Calculated properties

At the PBEsol+D3(BJ) level, the (110) surface of zinc-blende InP in F-43m (16.8 Å film) shows an ionization energy of 5.19 eV. In the lab, the (110) surface of InP (F-43m) shows an ionisation energy of 5.69 eV (zincblende, (110) face, 300 K, photoemission).
At the WC level, a neutral V<sub>Ni</sub> center in F6 Ni1 Pt1 in R-3 (32 atoms per supercell) shows a net spin moment of the cell of 7.999 μB and a largest spin moment on one atom of 1.644 μB.